Calculated properties

crystal & symmetry & case & method & remark & result \\
\hline
ScB$_5$P & P4mm, tetragonal & - & DFT-PBE & - & density of states within about 0.2 eV of the Fermi energy 0.315 states/eV per atom \\
TiGeSi & Fdd2, orthorhombic & - & AM05 & - & density of states within about 0.2 eV of the Fermi energy 0.372 states/eV per atom \\
LaPb$_2$ & P6/mmm, hexagonal & - & DFT-PBEsol & - & density of states within about 0.2 eV of the Fermi energy 0.727 states/eV per atom \\
ScBP2 & P-3m1 & at 2.5 GPa & r²SCAN+rVV10 & - & density of states within about 0.2 eV of the Fermi energy 0.236 states/eV per atom \\
Pd$_2$CuIn & P$\bar{6}$m2, hexagonal & pressure: 4 GPa & r²SCAN+rVV10 & - & density of states within about 0.2 eV of the Fermi energy 0.477 states/eV per atom \\
FeCo$_7$ & Cmm2, orthorhombic & +2% axial strain in the [010] direction & DFT-PBE & - & density of states within about 0.2 eV of the Fermi energy 0.912 states/eV per atom; spin polarization P close to the Fermi level -67.53 %; largest atomic spin magnetic moment 2.578 μ_B; energy relative to the unstrained structure 4.373 meV/atom; uniaxial stress σ (positive in tension) 6.274 GPa \\
AuGaSSe & - & nanosheet & PBE+D4 & - & density of states within about 0.2 eV of the Fermi energy 0.566 states/eV per atom \\
Sr2NbSnO6 & P4/mmm & - & DFT-PBEsol & - & density of states within about 0.2 eV of the Fermi energy 0.313 states/eV per atom \\
SnWSe4 & P2/m & - & DFT-PBEsol & - & density of states within about 0.2 eV of the Fermi energy 0.389 states/eV per atom \\
SbO$_2$ (diantimony tetroxide) & P4$_2$/mnm, tetragonal & - & MS2 & - & density of states within about 0.2 eV of the Fermi energy 0.298 states/eV per atom \\
NiAl$_2$ & Fm$\bar{3}$m, cubic & - & DFT-PBEsol & - & density of states within about 0.2 eV of the Fermi energy 0.429 states/eV per atom; average v$_F$ 8.975 10⁵ m/s \\
LaNiHgSi & Cmmm, orthorhombic & - & DFT-r2SCAN & - & density of states within about 0.2 eV of the Fermi energy 0.597 states/eV per atom \\
ReSSe & R3m, rhombohedral & using the WSSe cell parameters & optB88-vdW & - & density of states within about 0.2 eV of the Fermi energy 1.065 states/eV per atom; average v$_F$ 2.214 10⁵ m/s \\
Tl4C3 & R-3m & - & PBE+D3(BJ) & - & density of states within about 0.2 eV of the Fermi energy 0.177 states/eV per atom \\
La2FeAlO6 & Fm-3m & - & TPSS & not the ground state & density of states within about 0.2 eV of the Fermi energy 0.717 states/eV per atom; spin polarization P close to the Fermi level -24.78 %; largest atomic spin magnetic moment 2.862 μ_B \\
CeMg & Pm$\bar{3}$m, cubic & - & DFT-PBE & doubtful & density of states within about 0.2 eV of the Fermi energy 2.839 states/eV per atom \\